Calculated properties

[r²SCAN+rVV10] polar orthorhombic (Pca21) ZrO2 with Y on 12.5% of the cation sites and compensating vacancies on 3.12% of the O sites, single-domain (111) epitaxial film at 0% in-plane biaxial strain, single Zr28Y4O62 SQS, 1 ∥ long axis, 3 ∥ polarization defined relative to the fluorite phase (remark: not checked against measurements; a more distorted form of the stress-free polar phase is lower): elastic constant C44 = 70 GPa, elastic constant C55 = 67 GPa, elastic constant C66 = 99 GPa
[PBEsol on HSE06 geometries] elemental silicon, (Ge_Si + N_i) complex, charge 0, spin 1/2, about Cs symmetry, nucleus: Si with 4 Si at 2.37 to 2.46 Å, 3.31 Å from the atom with the most spin (remark: the isotropic part lacks core polarization): isotropic ²⁹Si hyperfine coupling a = -71.7 MHz, axial ²⁹Si hyperfine coupling b (A∥ = a + 2b) = 1.74 MHz
[r²SCAN-D4/SMD//B3LYP-D4 with 12 explicit outer waters] complexation reaction [B(OH)3] + C6H8O7 ⇌ [B(C6H6O7)(OH)(H2O)] + H2O in aqueous medium, ligand, in any protonation state: citrate (remark: not checked against measurements, and ωB97M-V/SMD's mean absolute error on binding constants is 1.8 log units): log10 of the equilibrium constant at 25 °C = 1.4
[rev-vdW-DF2] 5-atom Sn cluster on α-cristobalite SiO2(101) at 4.9 F nm⁻², best structure from the search, no reaction with the substrate (remark: the same calculation in r2SCAN+rVV10 missed its lab check; the program warned about an electronic state): binding energy per atom against free atoms (positive if bound) = 2.55 eV